Calculated properties

DFT (PBEsol) gives BiTe (R-3m) (+2.25% biaxial strain in the (0001) plane) (remark: doubtful) a ΔE vs. the undeformed cell of 5.703 meV/atom. PET-OMAD-S (machine-learned potential) predicts that Cd₂MgS₄Zn (P3m1) (+0.5% biaxial strain in the (0001) plane) has a volume per atom of 23 A^3/atom.